rhodochrosite (MnCO₃) (space group R3̄c, no. 167) / rev-vdW-DF2 (remark: in its own antiferromagnetic order) / net spin moment 0.00 μ_B/atom
Fe₄CaSb₁₂ skutterudite / BEEF-vdW / net spin moment 0.12 μ_B/atom
manganosite (MnO) / r2SCAN+U (remark: in its own antiferromagnetic order) / net spin moment 0.00 μ_B/atom
MnSiO₃ (space group P2₁/c, no. 14) / revTPSS (remark: in its own antiferromagnetic order) / net spin moment 0.00 μ_B/atom
K2FeGe3Se8 (space group P21) / vdW-DF3-opt2 (remark: in its own antiferromagnetic order) / net spin moment 0.00 μ_B/atom
α-W₂YbKO₈ / r2SCAN meta-GGA (remark: in its own antiferromagnetic order) / net spin moment 0.00 μ_B/atom
iseite (Mo₃Mn₂O₈) / DFT-LDA / net spin moment 0.00 μ_B/atom
FeB-type LaSi (space group Pnma) / r2SCAN+D4 / net spin moment 0.22 μ_B/atom
bcc V / DFT (PBEsol) / net spin moment 0.00 μ_B/atom
Ni2TiAl (space group Fm-3m) / PBE0 / net spin moment 0.17 μ_B/atom
Ni₃B₂O₆ (space group Pnnm, no. 58) / r2SCAN meta-GGA (remark: in its own antiferromagnetic order) / net spin moment 0.00 μ_B/atom
CrLiGe₂O₆ (space group P2₁/c, no. 14) / rVV10 (remark: in its own antiferromagnetic order) / net spin moment 0.00 μ_B/atom
CeAl2 (space group Fd-3m) / PBE+D3 / net spin moment 0.28 μ_B/atom
FeV2O4 (space group Fd-3m) / RPBE / net spin moment 0.00 μ_B/atom; vs observed: saturation moment per atom = 0.151 μB (spinel)
ilmenite TiCoO₃ / rVV10 (remark: in its own antiferromagnetic order) / net spin moment 0.00 μ_B/atom
vaesite (NiS₂) / AM05 / net spin moment 0.00 μ_B/atom